Computed values

DFT-HSE06 predicts that LaPd2Si (R-3m, rhombohedral) has an average volume per atom of 20.1 Å3/atom.